Calculated properties

[TASK on r2SCAN geometries] Re-doped β-Ga2O3 (C2/m, 8.33% of Ga sites substituted, 3.2×10²¹ cm⁻³), periodic array of neutral dopants, site beside 6 O, at the undoped r2SCAN lattice, no spin-orbit coupling (remark: not checked against measurements): average majority-spin Re d-level energy in the conduction band above the valence-band edge = 7.49 eV, onset of the majority-spin Re d-derived states in the conduction band above the VBM = 6.67 eV, upper band edge of the majority-channel Re d states in the conduction band relative to the VBM = 8.31 eV, occupancy of the Re d level in the conduction band, majority spin = 0.0 %, PDOS weight on Re of the majority-spin Re-d conduction-band level = 39 %